Computed values

compound & case & theory & remark & result \\
\hline
gaseous Nb(NEt2)2⁺ & rearranged, cation of: bis(diethylamido)niobium & ωB97M-V//ωB97X-D3(BJ) & - & spin multiplicity of the ground state 3 \\
Hf-substituted Ruddlesden-Popper Sr$_{3}$Ti$_{2}$O$_{7}$ (1 Hf on Ti sites per 2 f.u.) & stress-free, space group C2, the ideal Ruddlesden-Popper cell's axes a ≤ b & DFT-PBEsol & the same calculation in PBEsol on the r2SCAN+rVV10 structure missed its lab check; its symmetry isn't settled & electronic contribution to the permittivity along a 5.15; ε$_{∞}$ (E ∥ b) 5.15; optical permittivity ε$_{∞}$ along c 4.99 \\